| crystal | symmetry | theory | result |
|---|---|---|---|
| Fr3NbF7 | Cm | HSE06 | sizes of the largest moments within atomic spheres (Nb) 0.52 μB |
| Ag3NiF7 | C2/m | HSE06 | sizes of the largest moments within atomic spheres (Ni) 1.71 μB; sizes of the largest moments within atomic spheres (Ag) 0.58 μB |
| Mn3In2Sb3O14 | C2/m | HSE06 | sizes of the largest moments within atomic spheres (Mn) 4.42 μB |
| Ce3Y5N8 | R-3m | HSE06 | sizes of the largest moments within atomic spheres (Ce) 0.82 μB |
| Fe6OF11 | Amm2 | HSE06 | sizes of the largest moments within atomic spheres (Fe) 3.98 μB; sizes of the largest moments within atomic spheres (O) 0.28 μB |
| Ni9SnGe2 | P4/mmm | HSE06 | sizes of the largest moments within atomic spheres (Ni) 0.39 μB |
| Sr2FeAlO6 | P4/mmm | HSE06 | sizes of the largest moments within atomic spheres (Fe) 3.13 μB; sizes of the largest moments within atomic spheres (O) 0.19 μB |
| Na2CoHfF8 | Cmmm | HSE06 | sizes of the largest moments within atomic spheres (Co) 2.57 μB |
| Cs2NiAuO4 | Fdd2 | HSE06 | sizes of the largest moments within atomic spheres (Ni) 0.79 μB; sizes of the largest moments within atomic spheres (O) 0.11 μB |
| K2SrAcO4 | P2/m | HSE06 | sizes of the largest moments within atomic spheres (O) 0.45 μB |
| Fe3O2F2 | Pmma | HSE06 | sizes of the largest moments within atomic spheres (Fe) 3.46 μB |
| RbAg2ZnF8 | P-1 | HSE06 | sizes of the largest moments within atomic spheres (Ag) 0.32 μB |
| Ca2FeO4 | I4/mmm | HSE06 | sizes of the largest moments within atomic spheres (Fe) 3.45 μB |
| Ba2RuO5(OH) | Cm | HSE06 | sizes of the largest moments within atomic spheres (Ru) 0.45 μB; sizes of the largest moments within atomic spheres (O) 0.14 μB |
| V4O3F9 | P1 | HSE06 | sizes of the largest moments within atomic spheres (V) 1.44 μB; sizes of the largest moments within atomic spheres (O) 0.18 μB |
| Pb3VBr8 | R-3m | HSE06 | sizes of the largest moments within atomic spheres (V) 2.63 μB |